Computed values

compound; space group; functional; remark; density of states within about 0.2 eV of the Fermi level [states/eV per atom]; spin polarisation near the Fermi level [%]; largest spin moment on one atom [μB]
MnAu3; P63/mmc; DFT (r2SCAN); not the ground state; 0.359; -18.81; 4.447